formula, system, functional, remark, "effective barrier (largest energy rise from an earlier to a later state along the pathway, including desorption) [eV]"
pristine GaP(110), "etch step *PH2 + *PH → *P + PH3(g) (PH3 forming from PH2 and a neighbouring PH; once the site has reacted with 3 HCl), 1.25 nm² supercell", RPBE//r2SCAN+rVV10, not checked against measurements; a better way to the gas may need less; the initial surface may have a lower form, 1.64